Simulation summary

Crystal & Space group & Case & Functional & Remark & Result \\
\hline
L10 NiCu & P4/mmm & +1.5% biaxial strain in the (100) plane & PET-OMAD-S (machine-learned potential) & - & energy relative to the unstrained cell 4.867 meV/atom; mean in-plane stress, positive in tension 4.759 GPa \\
AuCdSn2 & P-3m1 & +3% (10-10) biaxial strain & PET-OMat-S (machine-learned potential) & - & energy relative to the unstrained cell 7.789 meV/atom; mean in-plane stress, positive in tension 1.522 GPa \\
AlIn4GaTe3Se3 & - & two-dimensional crystal, -0.75% in-plane biaxial strain & PET-OMat-S (machine-learned potential) & - & energy relative to the unstrained cell 0.850 meV/atom; mean in-plane stress, positive in tension -0.492 N/m \\
ordered Ga0.25Al0.75Sb & R3m & +0.75% (0001) biaxial strain & PBE & - & energy relative to the unstrained cell 1.111 meV/atom; mean in-plane stress, positive in tension 0.796 GPa \\
MnCoNi2 & Pmmm & -4.5% uniaxial strain along [001] & MEAM (force field) & - & energy relative to the unstrained cell 17.21 meV/atom; uniaxial stress, positive in tension -11.71 GPa \\
AgAl & Pmmn & +1.2% (010) biaxial strain & EAM (force field) & doubtful: it relaxed to a cell whose proportions differ from the given one's by over 8% & energy relative to the unstrained cell 1.395 meV/atom; mean in-plane stress, positive in tension 1.050 GPa \\
ZnSnO3 & C2/m & uniaxial strain ε = +3% along [001] & PET-OMat-S (machine-learned potential) & - & energy relative to the unstrained cell 4.332 meV/atom; uniaxial stress, positive in tension 3.724 GPa \\
purple plague (AuAl2) & Fm-3m & uniaxial strain ε = -0.8% along [001] & EAM (force field) & - & energy relative to the unstrained cell -0.166 meV/atom; uniaxial stress, positive in tension 0.329 GPa \\